Calculated properties

La2Ir3AuGa4 [P-4m2] by r2SCAN meta-GGA → imaginary part of the interband dielectric function at 0.5 eV 69, imaginary part of the interband dielectric function at 0.75 eV 50, imaginary part of the interband dielectric function at 1 eV 32, imaginary part of the interband dielectric function at 1.25 eV 25, imaginary part of the interband dielectric function at 1.5 eV 25, imaginary part of the interband dielectric function at 2 eV 16
PdPt10In6 [C2/m] by r2SCAN meta-GGA → maximum ρλ over the transport axes 26.6 ×10⁻¹⁶ Ω m²
Pt2RhAl [Fmmm] by r2SCAN meta-GGA → formation energy from the elements -0.7 eV per atom
Ag4CuCl8 [C2/m] by r²SCAN+rVV10 → magnetic moment per atom 0.0 μB per atom